Simulation summary

At the r2SCAN+rVV10 level, Ni$_{2}$Ba$_{3}$Sb$_{4}$ (No. 12) shows an imaginary part of the interband dielectric function at 3 eV of 7.6 and an imaginary part of the interband dielectric function at 5 eV of 6.8.

At the r²SCAN level, PbThAs$_{2}$O$_{8}$ (No. 12) shows a number of electrons in occupied 6s states per Pb atom of 1.9, a lead 6s band centre (filled states only, valence band top at zero) of -4.78 eV, a number of electrons in occupied 6p states per Pb atom of 0.7, a lead 6p band centre (filled states only, valence band top at zero) of -2.87 eV, a number of electrons in occupied 6d states per Th atom of 1.3 and a thorium 6d band centre (filled states only, valence band top at zero) of -3.47 eV.

At the r2SCAN+rVV10 level, BiAlBa$_{2}$Sb (No. 59) shows a centroid of the occupied Bi 6p PDOS (E$_{F}$ = 0) of -2.44 eV, a number of electrons in occupied 5s states per Sb atom of 1.7, a centroid of the occupied Sb 5s PDOS (E$_{F}$ = 0) of -9.15 eV, a number of electrons in occupied 5p states per Sb atom of 4.5 and a centroid of the occupied Sb 5p PDOS (E$_{F}$ = 0) of -2.06 eV.

At the r²SCAN level, TlBe$_{2}$Zr$_{2}$ (No. 65) shows a magnitude of C$_{Q}$(Be) of 0.348 MHz, a highest-frequency Be NQR line of 0.174 MHz, a V$_{zz}$ at the Tl nucleus of -27.5 ×10²¹ V/m² and an asymmetry parameter of the electric field gradient at Tl of 0.50.

At the r2SCAN+rVV10 level, GdO$_{4}$I (No. 29) shows an electron mass parallel to the c-axis of 0.56 m_0, an electron mass parallel to the a-axis of 0.80 m_0 and an electron effective mass along [010] of 12 m_0.

According to r2SCAN+rVV10, BeMgTe$_{2}$ (No. 115) has a ΔE(VB1–VB2) of 0.00 eV.

According to r²SCAN, K2Mo2O3(O2)4·4H2O (P-1) has a theoretical smallest direct gap of 2.83 eV.

At the r²SCAN level, Cu$_{2}$YSi$_{2}$ (No. 129) shows a number of electrons in occupied 4d states per Y atom of 2.3, a centroid of the occupied Y 4d PDOS (E$_{F}$ = 0) of -2.92 eV, a number of electrons in occupied 3d states per Cu atom of 9.7, a centroid of the occupied Cu 3d PDOS (E$_{F}$ = 0) of -4.06 eV, a number of electrons in occupied 3p states per Si atom of 3.2 and a centroid of the occupied Si 3p PDOS (E$_{F}$ = 0) of -3.69 eV.

According to r2SCAN+U, SrLaMnTiO6 (Pc) has an electron effective mass for density of states calculations of 0.99 m_0, a N$_{C}$ (300 K) of 2.5e+19 cm^-3, an energy of the next same-spin conduction band above the lowest conduction band of 0.20 eV, a m$_{h}$* of 0.89 m_0, a hole DOS effective mass of 2.9 m_0 and a hole effective density of states (Nv) at 300 K of 1.2e+20 cm^-3.

At the r2SCAN+U+rVV10 level, Mn$_{3}$IBr$_{7}$ (No. 8) shows a local magnetic moment on I of -0.07 μ_B.

At the r²SCAN level, SnZrSrBaO$_{6}$ (No. 216) shows an electron effective mass for density of states calculations of 1.0 m_0, a N$_{C}$ (300 K) of 2.5e+19 cm^-3, a splitting between the lowest and second-lowest conduction bands of 0.06 eV, a m$_{h}$* of 2.0 m_0, a hole DOS effective mass of 6.2 m_0 and a hole effective density of states (Nv) at 300 K of 3.8e+20 cm^-3.

At the r²SCAN level, Pt$_{4}$Pd$_{4}$Mn (No. 139) shows an average Bader volume per Mn atom of 9.7 Å^3, an average Bader volume per Pd atom of 14.6 Å^3 and an average Bader volume per Pt atom of 16.8 Å^3.

According to r²SCAN, BaBi$_{6}$O$_{20}$P$_{4}$ (No. 2) has a conduction-band effective mass of 1.40 m_0.

At the r2SCAN+rVV10 level, InCdLiBr$_{4}$ (No. 11) shows a volume of 28.9 Å³/atom.

At the r²SCAN level, In$_{3}$Zn$_{3}$Zr$_{2}$ (No. 47) shows an E$_{f}$ of -0.37 eV/atom.

According to r2SCAN+rVV10, CrSc$_{2}$K$_{3}$Se$_{6}$ (No. 12) has an average Bader volume per K atom of 20.7 Å^3, an average Bader volume per Sc atom of 10.8 Å^3, an average Bader volume per Cr atom of 11.2 Å^3 and an average Bader volume per Se atom of 33.9 Å^3.